DFT results

At the PET-MAD-S 1.6 (machine-learned potential) level, trigonal InBAlN<sub>3</sub> (P3m1, no. 156) shows an elastic constant C11 of -66.94 GPa, an elastic constant C12 of 469.5 GPa, an elastic constant C13 of 120.9 GPa, an elastic constant C33 of 499.4 GPa and an elastic constant C44 of 49.70 GPa.
At the PBEsol level, orthorhombic Ga<sub>3</sub>AlP<sub>2</sub>As<sub>2</sub> (Pmm2, no. 25) (uniaxially strained by +2% along [001]) shows a theoretical band gap of 0.98 eV.
At the LDA level, tetragonal Ga-Mn compound GaMn (P4/mmm, no. 123) (fixed NiMn cell) shows a density of states within about 0.4 eV of the Fermi level of 1.339 states/eV per atom and a largest spin moment on one atom of 1.040 μB.
According to PBE+D3(BJ), HfZrCl8 (P2) (+2% biaxial strain in the (100) plane) has a longest distance from Cl to its first shell of neighbours of 2.681 Å and a strain normal to the (100) plane of -0.957 %.